Calculated properties

We ran r²SCAN on K2LiTiP2 (space group Ibam) and found that its electric field gradient V_zz at P is 3.31 ×10²¹ V/m² and its (V_xx − V_yy)/V_zz at the P site is 0.36.

When Cl₈In₂KRb (space group No. 82) is calculated with r2SCAN+rVV10, the computed VBM–CBM gap is 4.17 eV.

When CaAu3Al2 (space group Pnma) is calculated with r²SCAN, the average Bader volume of Ca is 14.9 Å³, the average Bader volume of Au is 30.2 Å³ and the average Bader volume of Al is 7.3 Å³.

We ran r²SCAN on NaAcO2 (space group I41/amd) and found that its in-plane (ab) hole effective mass is 0.82 m_e and its c-axis hole effective mass is 8.3 m_e.

When Ag₄La₃O₂P₄ (space group No. 139) is calculated with r²SCAN, the electron occupation of the 3p subshell per phosphorus atom is 3.8, the P 3p-band center vs. E_F (occupied states) is -3.12 eV, the electron occupation of the 2p subshell per oxygen atom is 4.7 and the O 2p-band center vs. E_F (occupied states) is -3.37 eV.

When FeO₆TeTl (space group No. 163) is calculated with r2SCAN+U, the bulk/shear modulus ratio is 2.54, the compressional wave velocity is 5.54 km s⁻¹, the v_t is 2.82 km s⁻¹, the average sound velocity is 3.16 km s⁻¹, the Debye temperature is 408 K and the minimal lattice thermal conductivity (k_min) is 1.2 W/m·K.

We ran r²SCAN on Cr₂NpSi₂ (space group No. 139) and found that its Np magnetic moment is 3.42 μ_B and its Si magnetic moment is -0.03 μ_B. Experimentally, it has an ordered moment of 1.7 μB (ThCr2Si2 type, for Np).

When BrNb₂Se₈ (space group No. 97) is calculated with r2SCAN+rVV10, the ΔH_f is -0.66 eV per atom.

When LiO₈Ru₂Sr (space group No. 12) is calculated with r²SCAN, the cell volume per atom is 14.8 Å3/atom.

We ran r2SCAN shifted to the HSE06 gap on AlSc₃Se₆ (space group No. 36) and found that its refractive index along the a axis at 589 nm is 3.23, its RI at 589 nm (along b) is 3.10 and its refractive index n_c at 589 nm is 3.07.

When Rb3(CO3)F (space group R-3c) is calculated with HSE06, the computed E_g (direct) is 5.39 eV and the computed electronic band gap E_g with SOC included is 5.40 eV.

We ran r²SCAN on CoHfSc (space group No. 12) and found that its highest spin moment in any atom-centred sphere is 0.93 μ_B.

When Ca6O5F (space group C2/m) is calculated with r²SCAN, the plasma energy is 3.17 eV, the rms electron group velocity at E_F is 5.43 ×10⁵ m/s, the bulk resistivity × electron mean free path is 27.2 ×10⁻¹⁶ Ω m², the lowest plasma frequency ω_p is 3.01 eV, the highest plasma frequency ω_p in any direction is 3.35 eV and the resistivity–mean free path product along the best axis is 24.5 ×10⁻¹⁶ Ω m².

We ran r2SCAN+U on Li₂MnO₄Sn (space group No. 119) and found that its highest spin moment in any atom-centred sphere is 4.17 μ_B.

When K3Au3As2 (space group R-3m) is calculated with r2SCAN+rVV10, the electron band mass is 0.24 m_e.

We ran r²SCAN on Ba₂GaO₆Ru (space group No. 225) and found that its bulk/shear modulus ratio is 1.82, its compressional wave velocity is 6.41 km s⁻¹, its v_t is 3.61 km s⁻¹, its average sound velocity is 4.01 km s⁻¹, its Debye temperature is 512 K and its minimal lattice thermal conductivity (k_min) is 1.4 W/m·K.